Computed values

At the PBE0@PBE level, La2PbS4 (I-42d, no. 122) (-0.8% (110) biaxial strain) shows a calculated direct band gap of 4.069 eV.

At the r2SCAN+D4 level, pyrargyrite Ag3SbS3 shows a calculated direct band gap of 1.238 eV.

At the HSE06@PBE level, LaZnPO (P4/nmm) shows a calculated direct band gap of 1.477 eV. In the lab, it shows a band gap of 1.5 eV (approximate).

According to PBE0@PBE, NbN (I41md) (-0.75% biaxial strain in the (001) plane) has a calculated direct band gap of 1.851 eV.